Crystal; Theory; Remark; Activation barrier from the adsorbed reactant [eV]
the reaction CCN* → C2* + N* on Ru(10-15); r2SCAN+rVV10//rev-vdW-DF2; the same calculation in rev-vdW-DF2 missed its lab check; 1.57